DFT results

Task: estimate the MS0 result for Mo3Al4 (space group #139).
Answer: density of states N(E) averaged over approximately E_F ± 0.2 eV 0.631 states/eV per atom